DFT results

compound  symmetry  system  method  computed largest energy gap near the Fermi level [eV]  computed gap between the highest occupied and lowest unoccupied levels [eV]
Ga2AlP2As  P3m1  C_As center, 1-in-4 replacement  r2SCAN  1.475  0.000